PBEsol ΔSCF on r2SCAN+rVV10 geometries run on pristine monoclinic HfO2(-111), surface Hf atom (bonded to 6 O, and to 2 F of the adsorbate; 1.3 Å below the adsorbate-free surface's top heavy atom) beside the adsorbed product of the step MoF6 → MoF5* + F*, coverage 0.76 × 10¹⁴ cm⁻² (remark: its lab check passed, but had no case like this; its calibration, in a metal, may not carry over; the product may have lower forms; less sure for a transition metal in a compound) finished: Hf 4f7/2 XPS peak position on a binding-energy scale zeroed at the adsorbate-free surface's vacuum level and calibrated with one measured line = 21.49 eV